First-principles data

At the GGA-PBEsol level, ordered CdS₀.₂₅Te₀.₇₅ (I4̄2m) shows a formation energy of -0.43 eV per atom.
According to HSE, WAlB₄ (P6/mmm) has a calculated band gap of 0.00 eV.
According to r²SCANh, In₂GaP₃ (I4̄m2) (2 GPa) has a calculated band gap of 1.89 eV.
In the lab, BeTe (F-43m) shows a cohesive energy of 661 kJ/mol (heats of formation). According to AFQMC, BeTe (R3̄m) has a cohesive energy of 3.363 eV/atom.